Calculated properties

* InGaAlN3 [Cm]: GGA-PBE hole eff. mass (directional harmonic avg.) 0.473 m_e
* B2CTe [R3m], sheet, 1 layer: GGA-PBEsol (remark: doubtful) electron work function 3.12 eV
* ZnHgSTe [R3m], As_Te, with 14.3% arsenic: GGA-PBE lattice constant a 4.263 angstrom, cell length c 20.96 angstrom, mean dopant–neighbour distance over the 4 closest atoms 2.474 angstrom, volume change per atom -1.868 %
* Si2CGe [Pm]: GGA-PBE D(E) averaged from about 0.4 eV below to about 0.4 eV above EF 0.073 states/eV per atom